DFT results

1. gaseous AlCl3(PH3)⁻, doublet, anion of: trichloro(phosphine)aluminium: ωB97X-D3(BJ) maximum Cl-Al-P angle 117 degrees